Calculated properties

The band of the antisymmetric C-H stretch of CH2 bonded to C and N (the higher in wavenumber of 2 such; one mode per cell) at the reacting site before the step O-H* + (O)2Hf(NEtMe)2* → (O)3Hf(NEtMe)* + HNEtMe (earlier: Hf(NEtMe)4 binds at O-H and loses NEtMe as HNEtMe, then the grafted group loses NEtMe as HNEtMe to another O-H) on amorphous SiO2 with 4.1 OH per nm² (1.5 nm² cell) was studied in DFT (PBEsol) (remark: such values missed their lab check in r2SCAN+rVV10; one small patch, and a learned potential made the glass), where its harmonic wavenumber equals 2966 cm-1.